{"compound": "GaFeV2", "space_group": "F-43m", "method": "r²SCAN", "NN V–Fe separation [angstrom]": 2.56, "NN V–Ga separation [angstrom]": 2.56, "minimum V–V interatomic distance [angstrom]": 2.56}
{"compound": "Au3KTe2", "space_group": "P-3m1", "method": "r2SCAN shifted to the HSE06 gap + spin-orbit coupling", "refractive index at 589 nm (E ⊥ c)": 3.66, "RI at 589 nm (along c)": 3.36}
{"compound": "NiLaCa2Ba", "space_group": "P4/mmm", "method": "r²SCAN", "450 nm reflectance [%]": 53, "550 nm reflectance [%]": 57, "633 nm reflectance [%]": 54, "650 nm reflectance [%]": 53}
{"compound": "PtTi4N2", "space_group": "Cmcm", "method": "r²SCAN", "mean atomic volume [Å³/atom]": 12.5}